Simulation summary

| compound | symmetry | case | theory | remark | result |
|---|---|---|---|---|---|
| CaMgNi2In4 | Amm2, #38 | (010) surface plane, 6.3 Å thick layer | N12 | - | calculated band gap 0.00 eV |
| Sc6InS4 | P21/m, #11 | In_S^{×} defect (site 2 of 2), 44-atom cell, μi = μi(pure element) | PBEsol | - | formation energy 4.43 eV |
| Cs2NiH4 | I4/mmm, #139 | - | MACE-MPA-0 (machine-learned potential) | without LO-TO splitting | highest zone-center phonon frequency 1908 cm⁻¹ |
| ScV4Al8 | I4/mmm | Si substituting for Al (10-fold site), 1 in 16 | LDA | - | density of states within about 0.4 eV of the Fermi level 0.685 states/eV per atom |